| compound | space group | method | result |
|---|---|---|---|
| tetragonal BiMnCrO$_6$ | P4$_2$nm | r2SCAN+U | energy of formation -1.64 eV/atom |
| monoclinic ZrTi$_2$NiPd$_3$As$_4$ | Pm | DFT (r2SCAN) | nearest neighbours (Ni–As) 2.32 Å; nearest neighbours (Pd–As) 2.41 Å; nearest neighbours (Ti–As) 2.53 Å; nearest neighbours (Zr–As) 2.74 Å |
| orthorhombic Ba$_4$Te$_3$S | Pmmm | r2SCAN+rVV10 shifted to the HSE06 gap | refractive index at 589 nm (along a) 2.49; refractive index at 589 nm (along b) 2.48; refractive index at 589 nm (along c) 2.49 |
| CsGaCrF6 | Imma | r2SCAN+U | mean Bader charge (Cs) 0.95 e; mean Bader charge (Ga) 2.21 e; mean Bader charge (Cr) 1.63 e; mean Bader charge (F) -0.80 e |
| rhombohedral Hf$_2$CrMn$_3$ | R$\bar{3}$m | DFT (r2SCAN) | volume 15.5 Å³/atom |
| tetragonal Zr$_2$NbPt | P4/mmm | DFT (r2SCAN) | states at the Fermi level 0.85 per eV per atom |
| tetragonal SrTi$_2$Ir$_2$ | I4/mmm | DFT (r2SCAN) | states at the Fermi level per eV per atom of its element (Sr 4d) 0.52; states at the Fermi level per eV per atom of its element (Ti 3d) 1.38; states at the Fermi level per eV per atom of its element (Ir 5d) 0.20 |
| orthorhombic La$_3$Ni$_2$Al$_2$ | Pbcm | DFT (r2SCAN) | electrons per atom (filled shells, Al 3p) 2.2; band centre from the Fermi level (filled shells, Al 3p) -1.80 eV |
| trigonal LaYIr$_2$Ga$_2$ | P$\bar{3}$m1 | DFT (r2SCAN) | interband ε2 (0.5 eV) 63; interband ε2 (0.75 eV) 43; interband ε2 (1 eV) 23; interband ε2 (1.25 eV) 19; interband ε2 (1.5 eV) 19; interband ε2 (2 eV) 20 |
| monoclinic Au$_5$Zn | C2/m | DFT (r2SCAN) | mean Bader charge (Au) -0.14 e; mean Bader charge (Zn) 0.70 e |
| monoclinic Cl4 H2 Mn1 | C2/m, no. 12 | r2SCAN+U+rVV10 | net moment 0.00 μB/atom |
| orthorhombic GdPtAl | Pnma | DFT (r2SCAN) | volume 20.0 Å³/atom |
| ScMn6GaSn5 | P-6m2 | DFT (r2SCAN) | electrons per atom (filled shells, Sc 3d) 1.9; band centre from the Fermi level (filled shells, Sc 3d) -1.80 eV; electrons per atom (filled shells, Mn 3d) 5.7; band centre from the Fermi level (filled shells, Mn 3d) -2.74 eV; electrons per atom (filled shells, Ga 4s) 1.3; band centre from the Fermi level (filled shells, Ga 4s) -6.76 eV |
| triclinic C$_{15}$H$_{19}$NO$_2$S | P$\bar{1}$ | r2SCAN+rVV10 | field gradient Vzz (N) -10.9 ×10²¹ V/m²; field gradient's asymmetry (N) 0.03; quadrupole coupling size (N) 5.36 MHz; highest NQR line (N) 4.06 MHz; field gradient Vzz (S) 2.11 ×10²¹ V/m²; field gradient's asymmetry (S) 0.50 |
| hexagonal YbCN$_3$H$_3$ | P6$_3$/m | DFT (r2SCAN) | shear modulus 23.5 GPa; Young's modulus 59.1 GPa; Poisson ratio 0.26; density 4.74 g/cm³; hydrostatic bulk modulus 40.8 GPa; universal anisotropy index 1.9 |
| triclinic C$_{14}$H$_{21}$N$_3$OS | P$\bar{1}$ | r2SCAN+rVV10 | energy above hull 132 meV/atom; cohesive energy 4.59 eV/atom; density 1.29 g/cm³ |
| monoclinic Zr$_4$Rh$_5$Ir | C2/m | DFT (r2SCAN) | elastic constant (C46) -4.9 GPa |
| Cu2IrIn | P4/mmm | DFT (r2SCAN) | colour CIELAB (L*) 77; colour CIELAB (a*) 5; colour CIELAB (b*) 0.00; colour CIELAB (C*) 5 |
| AgMn(SO4)2 | C2/m | r2SCAN+U shifted to the HSE06 gap | refractive index at 589 nm (at 12° from b) 1.96; refractive index at 589 nm (at 42° from c) 2.85; refractive index at 589 nm (at 39° from a) 3.76 |
| monoclinic NaMn(AsO$_4$)(CO$_3$) | P2$_1$ | r2SCAN+U | volume 13.7 Å³/atom |
| monoclinic Sr$_6$AsP$_2$Cl$_3$ | C2/m | r2SCAN+rVV10 | distance to the next valence band 0.00 eV |
| monoclinic KNbOI$_4$ | C2 | r2SCAN+rVV10 | hole density of states mass 2.8 m_e; effective density of valence states at 300 K 1.2e+20 per cm³; distance to the next valence band 0.19 eV |
| monoclinic Se4 Tl4 U1 | C2/m, no. 12 | r2SCAN+rVV10 | electrons per atom (filled shells, Se 4p) 4.4; band centre from the valence band top (filled shells, Se 4p) -2.52 eV |
| Ba3Pb2ThO9 | P-3m1 | DFT (r2SCAN) | nearest neighbours (Pb–O) 2.13 Å; nearest neighbours (Th–O) 2.26 Å; nearest neighbours (Ba–O) 2.92 Å |
| monoclinic Cs$_2$ZnFe$_3$F$_{12}$ | C2/m | r2SCAN+U | electron density of states mass 31 m_e; effective density of conduction states at 300 K 4.3e+21 per cm³; distance to the next conduction band of its spin 0.01 eV; distance to the conduction bottom of the other spin 0.01 eV; hole mass 28 m_e; hole density of states mass 13 m_e |
| C14H18BrF2NO3 | P21 | r2SCAN+rVV10 | mean Bader charge (C) 0.37 e; mean Bader charge (H) 0.06 e; mean Bader charge (O) -1.20 e; mean Bader charge (N) -1.29 e; mean Bader charge (Br) -0.06 e; mean Bader charge (F) -0.68 e |
| monoclinic Sc$_2$Co$_2$Ge | C2/c | DFT (r2SCAN) | net moment 0.00 μB/atom |
| Na$_2$NiAlF$_7$ weberite | - | r2SCAN+U | nearest neighbours (Al–F) 1.80 Å; nearest neighbours (Ni–F) 1.98 Å; nearest neighbours (Na–F) 2.20 Å |
| monoclinic Cu$_2$InGe | P2$_1$/m | DFT (r2SCAN) | bulk modulus 80 GPa |
| cubic Fe$_7$Rh | Im$\bar{3}$m | DFT (r2SCAN) | wavelength (dip in reflectance) 400 nm; reflectance (dip in reflectance) 47 % |
| HfTiBiP | P-3m1 | DFT (r2SCAN) | states at Fermi level with spin-orbit coupling 0.28 per eV per atom |
| CaSc2Pt2 | I4/mmm | DFT (r2SCAN) | nearest neighbours (Pt–Pt) 2.65 Å; nearest neighbours (Sc–Pt) 2.70 Å; nearest neighbours (Ca–Pt) 3.39 Å |